Simulation summary

Nb2Ga3 in Fdd2 by DFT (r2SCAN) -> net magnetic moment 0.00 μB/atom
potassium praseodymium cadmium telluride KPrCdTe3 in Cmcm, orthorhombic by r²SCAN+rVV10 (remark: 4f moments left out) -> net magnetic moment 0.00 μB/atom
Zr-Ir-Zn compound Zr3Ir2Zn in Pmma, orthorhombic by DFT (r2SCAN) -> net magnetic moment 0.00 μB/atom
LiPr2Ir2 in Immm by DFT (PBEsol) (remark: 4f moments left out) -> net magnetic moment 0.00 μB/atom
scandium indium telluride Sc4InTe6 in Cmcm, orthorhombic by r²SCAN+rVV10 -> net magnetic moment 0.00 μB/atom
U-Pt compound UPt in Cmcm, orthorhombic by DFT (r2SCAN) -> net magnetic moment 0.00 μB/atom; vs observed: saturation moment per atom = 0.1 μB (CrB type, approximate, magnetization)
In2O(PO4) in P-1 by r²SCAN+rVV10 -> net magnetic moment 0.00 μB/atom
cadmium vanadium oxide CdV2O6 in C2/m, monoclinic by hybrid DFT (HSE06) -> net magnetic moment 0.00 μB/atom
calcium gallium hydride CaGa2H2 in P-3m1, trigonal by DFT (r2SCAN) -> net magnetic moment 0.00 μB/atom
lithium copper telluride LiCuTe in F-43m, cubic by r²SCAN+rVV10 -> net magnetic moment 0.00 μB/atom
ScLiSi2O6 clinopyroxene in C2/c, monoclinic by r²SCAN+rVV10 -> net magnetic moment 0.00 μB/atom
Co2PdTa4Se12 in C2/m by r²SCAN+rVV10 -> net magnetic moment 0.00 μB/atom
NaCuS2 in Pnnm by r²SCAN+rVV10 -> net magnetic moment 0.00 μB/atom
trigonal Fe3B7O13I boracite by DFT (r2SCAN) -> net magnetic moment 0.00 μB/atom
alpha-SnCsBr3 by r²SCAN+rVV10 -> net magnetic moment 0.00 μB/atom
lanthanum iridium germanide La3IrGe2 in Pnma, orthorhombic by DFT (PBEsol) -> net magnetic moment 0.00 μB/atom